Calculated properties

crystal, space group, method, result
Ba2MgH6, "P-3m1, No. 164", r²SCAN, electron DOS effective mass 0.84 m₀; effective conduction band density of states (300 K) 1.9e+19 per cm³; gap to the next-higher conduction band 0.92 eV; effective mass of holes 1.0 m₀; hole density-of-states effective mass 4.0 m₀; effective density of states in the valence band at 300 K 2e+20 per cm³
Rb2GeAs2Se6, "P-3, No. 147", r2SCAN+rVV10, electron DOS effective mass 0.79 m₀; effective conduction band density of states (300 K) 1.8e+19 per cm³; gap to the next-higher conduction band 1.42 eV; effective mass of holes 1.0 m₀; hole density-of-states effective mass 7.2 m₀; effective density of states in the valence band at 300 K 4.9e+20 per cm³
Na2LaCeF8, I-4m2, r2SCAN+U, electron DOS effective mass 21 m₀; effective conduction band density of states (300 K) 2.4e+21 per cm³; gap to the next-higher conduction band in the same spin channel 0.02 eV; energy offset to the CBM of the other spin channel 0.85 eV; hole density-of-states effective mass 32 m₀; effective density of states in the valence band at 300 K 4.4e+21 per cm³
MgW4O12, "P1, No. 1", r2SCAN+U, electron DOS effective mass 3.1 m₀; effective conduction band density of states (300 K) 1.4e+20 per cm³; gap to the next-higher conduction band in the same spin channel 0.15 eV; effective mass of holes 1.3 m₀; hole density-of-states effective mass 2.9 m₀; effective density of states in the valence band at 300 K 1.3e+20 per cm³
CsRbK2Sb2O5, "Cm, No. 8", r²SCAN, electron DOS effective mass 4.2 m₀; effective conduction band density of states (300 K) 2.2e+20 per cm³; gap to the next-higher conduction band 0.07 eV; effective mass of holes 3.9 m₀; hole density-of-states effective mass 4.2 m₀; effective density of states in the valence band at 300 K 2.1e+20 per cm³
K2EuSiSe5, "P21/c, No. 14", r2SCAN+rVV10, electron DOS effective mass 2.1 m₀; effective conduction band density of states (300 K) 7.9e+19 per cm³; gap to the next-higher conduction band in the same spin channel 0.00 eV; energy offset to the CBM of the other spin channel 0.03 eV; hole density-of-states effective mass 26 m₀; effective density of states in the valence band at 300 K 3.3e+21 per cm³
Cs2SrCl4, "Pbam, No. 55", r2SCAN+rVV10, electron DOS effective mass 0.53 m₀; effective conduction band density of states (300 K) 9.7e+18 per cm³; gap to the next-higher conduction band 0.50 eV; effective mass of holes 6.6 m₀; hole density-of-states effective mass 6.2 m₀; effective density of states in the valence band at 300 K 3.9e+20 per cm³
Ca2AuN, R3m, r²SCAN, electron DOS effective mass 0.71 m₀; effective conduction band density of states (300 K) 1.5e+19 per cm³; gap to the next-higher conduction band 2.04 eV; effective mass of holes 3.5 m₀; hole density-of-states effective mass 12 m₀; effective density of states in the valence band at 300 K 1.1e+21 per cm³
K2CdGe2O6, "C2221, No. 20", r²SCAN, electron DOS effective mass 0.43 m₀; effective conduction band density of states (300 K) 7e+18 per cm³; gap to the next-higher conduction band 1.26 eV; effective mass of holes 3.3 m₀; hole density-of-states effective mass 3.2 m₀; effective density of states in the valence band at 300 K 1.4e+20 per cm³
Na2SiAs2, "Ibam, No. 72", r²SCAN, electron DOS effective mass 1.2 m₀; effective conduction band density of states (300 K) 3.1e+19 per cm³; gap to the next-higher conduction band 0.79 eV; effective mass of holes 1.3 m₀; hole density-of-states effective mass 2.4 m₀; effective density of states in the valence band at 300 K 9.3e+19 per cm³
Cs6HBr2Cl3, "C2/m, No. 12", r2SCAN+rVV10, electron DOS effective mass 1.0 m₀; effective conduction band density of states (300 K) 2.5e+19 per cm³; gap to the next-higher conduction band 0.02 eV; effective mass of holes 16 m₀; hole density-of-states effective mass 10 m₀; effective density of states in the valence band at 300 K 7.9e+20 per cm³
Ba4SiP4, "P-43n, No. 218", r2SCAN+rVV10, electron DOS effective mass 3.3 m₀; effective conduction band density of states (300 K) 1.5e+20 per cm³; gap to the next-higher conduction band 0.00 eV; effective mass of holes 1.8 m₀; hole density-of-states effective mass 5.7 m₀; effective density of states in the valence band at 300 K 3.4e+20 per cm³